When the (100) Ta2NbGa2 surface (space group P4/mbm) (6.8 Å slab) is calculated with DFT (PBEsol), the work function is 4.42 eV.
When the (100) La4CoBi2 surface (space group I4/mmm) (12.4 Å slab) is calculated with DFT (PBEsol), the work function is 2.96 eV.
When the (100) Hf3NiGe2 surface (space group Pnma) (10.6 Å slab) is calculated with r²SCAN+rVV10, the work function is 4.34 eV.
When the (101) Mg4YPt5 surface (space group P4/mmm) (9.8 Å slab) is calculated with r2SCAN meta-GGA, the work function is 3.83 eV.
When the (11-20) Ni2CuIn2 surface (space group P3m1) (6.3 Å slab) is calculated with r²SCAN+rVV10, the work function is 4.62 eV.
When a two-dimensional (2D) nanosheet of HfNb2Se6 (space group C2/m) (1-layer) is calculated with HISS, the work function is 5.48 eV.
We ran DFT (PBEsol) on the (110) Ta8Ru surface (space group I4/mmm) (6.9 Å slab) and found that its work function is 4.92 eV.
When the (001) Sc2NO surface (space group C2/c) (11.1 Å slab) is calculated with r2SCAN meta-GGA, the work function is 1.60 eV.
We ran HSE06 hybrid DFT on the (110) Hf2TaAu surface (space group P4/mmm) (11.8 Å slab) and found that its work function is 4.25 eV.
We ran HSE12s+SOC on the (110) ZrTi2Nb6 surface (space group C2/m) (8.3 Å slab) and found that its work function is 3.71 eV.
When the (100) VPt7 surface (space group I4/mmm) (5.8 Å slab) is calculated with DFT-LDA, the work function is 5.50 eV.
We ran HSE06 hybrid DFT on the (100) surface of Mg2Ir2Si (space group P4/mbm) (12.2 Å film) and found that its work function is 4.08 eV.